Simulation summary

DFT (LDA) gives Hf2TiSiC4 (P3m1) a direction-averaged hole mass mh (harmonic mean) of 3.114 m_0. DFT (LDA) gives monoclinic GaInSSe₂ (No. 9) a direction-averaged hole mass mh (harmonic mean) of 0.393 m_0 and an enthalpy of mixing ΔH_mix from the I41md end members In₂SSe₂ and Ga₂SSe₂ of -3.667 meV atom⁻¹. DFT (r2SCAN) gives orthorhombic ordered Hg₀.₅Zn₀.₅Se (No. 26) a direction-averaged hole mass mh (harmonic mean) of 0.132 m_0. r2SCAN+D3(BJ) predicts that monoclinic Lu₂Se₇Si₂ (No. 12) has a direction-averaged hole mass mh (harmonic mean) of 0.552 m_0. DFT (r2SCAN) predicts that CdZn4S4Se (I-4m2) has a direction-averaged hole mass mh (harmonic mean) of 0.388 m_0. r2SCAN+SOC gives cubic Cl₆Fr₂GaTl (No. 225) a direction-averaged hole mass mh (harmonic mean) of 0.759 m_0. TASK predicts that tetragonal As₂Ga₄NSb (No. 121) has a direction-averaged hole mass mh (harmonic mean) of 0.198 m_0. HLE17 predicts that monoclinic ordered Sc₀.₅In₀.₅YN₂ (No. 12) has a direction-averaged hole mass mh (harmonic mean) of 0.712 m_0.